Within SevenNet-l3i5 (machine-learned potential), Ge substituting for In in wurtzite InP (P63mc) (1 in 18) is found to have an energy of substitution of 0.38 eV.
A 2D slab of Si₃C₅ was studied in GFN1-xTB (tight binding), where its mean 2D Young's modulus equals 150.6 N/m.
Within HSE06@PBE, the (111) face of cubic K₂PtBr₆ (Fm-3m, #225) (5.8 Å film) is found to have a calculated energy band gap of 2.62 eV.
Within LDA, the (0001) face of WCoAl (P3₁12, #151) (8.5 Å film) is found to have a γ_surf of 2.11 J/m².
Within GGA-PBEsol, V₂N (I4₁/amd, #141) is found to have a density of states N(E) averaged over approximately EF ± 0.2 eV of 0.877 states/eV per atom.
The P_O defect in calcite-type CrBO₃ (1 in 24) was studied in r²SCAN, where its net spin magnetic moment per cell equals 23 μB and its largest local magnetic moment (spin contribution) equals 2.921 μB.
NbSbO₅ (Cmc2₁, #36) was studied in GGA-PBEsol, where its ρ equals 4.916 g/cm3, its average nearest-neighbour interatomic distance equals 1.949 Å, its lattice constant a equals 3.857 Å, its b-axis length equals 10.40 Å, its unit cell dimension c equals 9.921 Å and its mean bond length at the Sb site for 6-fold coordination equals 2.004 Å.
The Co_Al⁰ defect (next to 6 Al, 4 Co and 4 Ir) in IrCoCuAl₃ (P4mm, #99) (24-atom cell) was studied in LDA, where its density of states N(E) averaged over approximately EF ± 0.4 eV equals 0.492 states/eV per atom, its spin polarisation near the Fermi level equals -31.87 % and its largest local magnetic moment (spin contribution) equals 1.533 μB.
The (001) face of anatase HfO₂ (I4₁/amd, #141) (5.2 Å film) was studied in HSE06@PBE, where its ionization energy equals 7.09 eV.
CaLaIn₂ (I4/mmm, #139) was studied in PET-OMat-S (machine-learned potential), where its Debye temperature from elastic constants equals 210.0 K.
InGaAl4P6 (P3m1) was studied in GGA-PBEsol, where its ΔEf equals -0.47 eV atom⁻¹.
Within LDA, TaNbCN (R3m, #160) is found to have a density of states N(E) averaged over approximately EF ± 0.4 eV of 0.310 states/eV per atom.
In the lab, VO2 (P21/c) shows a work function of 4.81 eV. Within GGA-PBEsol, the (100) surface of rutile VO2 (P42/mnm) (6.9 Å film) is found to have a work function of 5.85 eV.
Within LDA, NaAgSc₂TeSe₃ (Pmmm, #47) (remark: doubtful: the cell and its end members may not have kept one structure) is found to have an enthalpy of mixing ΔH_mix from the P4/mmm end members NaAgSc₂Te₄ and NaAgSc₂Se₄ of 29.23 meV atom⁻¹.
Within LDA, the Te_Mo⁰ defect (next to 6 S) in Mo₂S₂SeTe (P3m1, #156) (24-atom cell, from the pure elements) is found to have a defect formation energy of 5.49 eV.
Within GGA-PBE, the (11-20) surface of Cd2SSe (P3m1) (10.5 Å film) is found to have a conduction band minimum below the vacuum level of 4.26 eV.
The (010) surface of Li2CuO2 (Immm) (7.4 Å film) was studied in GGA-PBEsol, where its average nearest-neighbour interatomic distance equals 1.906 Å, its z_max − z_min of the slab's atomic positions equals 5.598 Å and its min. internuclear distance equals 1.872 Å.
Within GGA-PBEsol, PdTeSe (P3m1, #156) is found to have a density of states N(E) averaged over approximately EF ± 0.4 eV of 0.415 states/eV per atom.
Within GGA-PBEsol, the V_In⁰ defect in InGa (Pm-3m, #221) (32-atom cell) (remark: doubtful) is found to have a density of states N(E) averaged over approximately EF ± 0.4 eV of 0.436 states/eV per atom.
Within PET-OMat-S (machine-learned potential), a 2D slab of ZrTiS₆ is found to have a mean 2D Young's modulus of 81.18 N/m and an enthalpy of mixing from the two-dimensional end members TiS₃ and ZrS₃ of the same structure type of 18.25 meV atom⁻¹.
Within AM05, the (110) surface of Fe2CoNi (P4/mmm) (6.2 Å film) is found to have a work function of 4.55 eV.
Within HSE06@PBE, the (001) surface of orthorhombic SrSnO3 (Pnma) (5.8 Å film) is found to have a conduction band minimum below the vacuum level of 3.07 eV.
Within PBE+rVV10L, the (11-20) face of δ-WN (14.3 Å film) (remark: doubtful: it includes the strain energy of another functional's geometry) is found to have a γ_surf of 2.13 J/m².
Within GGA-PBEsol, CuAu-ordered Ga₂SbAs (P-4m2, #115) is found to have an atomic volume of 25.6 A^3/atom.